PBE predicts that FePCl (space group Pmn21, no. 31) has an a of 3.301 angstrom, a length of lattice vector b of 5.172 angstrom and a c lattice constant of 5.443 angstrom.
PBE predicts that Ge3Sn3N8 (space group P-6) has an a of 8.515 angstrom and a c lattice constant of 3.280 angstrom.
r2SCAN+SOC gives Zn3Al2SnO8 (space group Cm) a calculated maximum bandgap in the neighbourhood of the Fermi energy of 2.345 eV and a calculated E_LUMO − E_HOMO of 2.345 eV.
PBEsol gives the (111) surface of L12 TiZn3 (space group Pm-3m) (11.1 Å film) an avg. NN distance r_NN of 2.677 angstrom, a slab thickness between the outermost nuclei of 8.846 angstrom and a minimum atomic pair distance r_min of 2.631 angstrom.
PBEsol predicts that the (001) surface of MgTa2O6 (space group P42/mnm) (13.8 Å film) has an E_vac − E_VBM of 7.43 eV.
PBEsol gives Ge substituting for Si in silica (space group Fddd, no. 70) (1 in 12) an a of 4.756 angstrom, a length of lattice vector b of 9.537 angstrom, a c lattice constant of 14.85 angstrom, an average distance from the impurity site to the 4 nearest atoms of 1.730 angstrom and a volume change per atom of 1.405 %.
r2SCAN gives the neutral S vacancy (site 3 of 5) in Hg2Zn3S5 (space group Cm, no. 8) (30-atom cell) a calculated maximum bandgap in the neighbourhood of the Fermi energy of 0.870 eV and a calculated E_LUMO − E_HOMO of 0.870 eV.
HSE06 predicts that a sheet of Ni2Ga2S4BrCl3 (remark: doubtful: a missing or small moment may come from starting with too little spin, or none) has a net spin moment of 0.00 μB per atom.